First-principles data

At the r2SCAN+rVV10 level, ScNiAs in P-62m, No. 189 shows a crystal density of 6.58 g/cc, an energy relative to competing phases of 39 meV per atom, a cohesive energy per atom of 5.13 eV atom⁻¹ and a DOS(E_F) of 0.29 per eV per atom.
According to DFT-r2SCAN, AcS2 in C2/m, No. 12 has a formation energy from the elements of -2.10 eV atom⁻¹.
According to PBEsol+DMFT at 600 K with a fixed double counting, paramagnetic, TiMoFeRu3GaGe in P4/nmm, No. 129 (double counting: fixed, bands: pbesol, kelvin: 600) has a DMFT bandgap E_g in the PM phase of 0.0 eV, a m*/m_band (DMFT) of 1.69, a γ_DMFT per f.u. of 19.2 mJ/(mol K²), a largest persistent on-site moment along one axis in the paramagnetic DMFT solution of 0.52 μB and a largest unscreened (instantaneous) local moment along one axis within DMFT of 1.76 μB.
According to DFT-HSE06, Na2GaNb2N5 in P3m1 has a calculated minimum vertical gap between the valence and conduction bands of 1.51 eV and a bandgap calculated with spin–orbit coupling (SOC) of 1.33 eV.
According to PBEsol+DMFT at 600 K with a fixed double counting, paramagnetic, LaNi2Pt3 in P6/mmm, No. 191 (double counting: fixed, kelvin: 600) has a DMFT bandgap E_g in the PM phase of 0.0 eV, a m*/m_band (DMFT) of 1.30, a γ_DMFT per f.u. of 15.6 mJ/(mol K²), a largest persistent on-site moment along one axis in the paramagnetic DMFT solution of 0.20 μB and a largest unscreened (instantaneous) local moment along one axis within DMFT of 1.04 μB.
According to r2SCAN+rVV10, CoPo2 in P-3m1, No. 164 has a total magnetic moment per atom of 0.00 μ_B/atom.
According to DFT-r2SCAN, InTi3N3 in Pmmn has a crystal density of 5.86 g/cc, an energy relative to competing phases of 99 meV per atom, a cohesive energy per atom of 5.97 eV atom⁻¹ and a DOS(E_F) of 0.39 per eV per atom.
At the r2SCAN+rVV10 level, Zn2AuSbO6 in P-1, No. 2 shows a calculated minimum vertical gap between the valence and conduction bands of 2.29 eV.
According to DFT-r2SCAN, Mo4CP2 in Pbam, No. 55 has a calculated band gap of 0.00 eV.
According to r2SCAN+D4, GaSbPo2 in R-3m, No. 166 has a formation energy from the elements of -0.01 eV atom⁻¹.
According to HSE06+D3, Cu2GeO4 in I4_1/a, No. 88 has a formation energy from the elements of -1.01 eV atom⁻¹.
At the DFT-r2SCAN level, TiGe3N5 in R3m, No. 160 shows a formation energy from the elements of -0.36 eV atom⁻¹.
According to HSEsol, Cs3Sb2I9 in P-3m1 has a total magnetic moment per atom of 0.00 μ_B/atom.
At the DFT-r2SCAN level, Ti2Zn3Si in Pbam shows a formation energy from the elements of -0.35 eV atom⁻¹.
At the r2SCAN+rVV10 level, Li5AsO in Pna2_1, No. 33 shows a shear modulus of 24 GPa and a Young's modulus (Y) of 59 GPa.
At the DFT-r2SCAN level, Zr6Ta2NbC2N7 in P6_3mc, No. 186 shows a formation energy from the elements of -1.56 eV atom⁻¹.
At the DFT-r2SCAN level, GeNbO4 in Cc, No. 9 shows a formation energy from the elements of -2.32 eV atom⁻¹.
According to r2SCAN+U+rVV10, Co5TeO7 in P21 has a formation energy from the elements of -1.17 eV atom⁻¹.
According to DFT-PBEsol, NiPd3 in P6_3/mmc, No. 194 has a crystal density of 11.46 g/cc, an energy relative to competing phases of 60 meV per atom and a DOS(E_F) of 2.03 per eV per atom.
At the r2SCAN+rVV10 level, AlNbMoO7 in P2_1, No. 4 shows a calculated minimum vertical gap between the valence and conduction bands of 2.65 eV.
At the r2SCAN+rVV10 level, Cs3YBi2Se6 in C2/m, No. 12 shows a shear modulus of 21 GPa and a Young's modulus (Y) of 54 GPa.
At the DFT-r2SCAN level, Ag3AlGe2 in P-4m2, No. 115 shows a formation energy from the elements of 0.16 eV atom⁻¹.
According to DFT-HSE06, Li3AlF6 (lithium hexafluoroaluminate) in C2/m, No. 12 has a calculated band gap of 10.59 eV.
According to DFT-r2SCAN, Mo3N4 in P-31m, No. 162 has an atomic volume of 10.6 Å³ per atom.